Simulation summary

With r²SCAN+U, we obtain for Ga3VO6 (gallium vanadium oxide) (Pna2_1) a crystal density of 5.75 g/cm³ and a signed distance to the hull of all other phases (positive above) of 16 meV per atom.
With r2SCAN, we obtain for Ca2RhSi (calcium rhodium silicide) (Pmc2_1) a crystal density of 3.82 g/cm³, a signed distance to the hull of all other phases (positive above) of 21 meV per atom, an E_coh of 4.25 eV per atom and a DOS(EF) of 0.35 per eV per atom.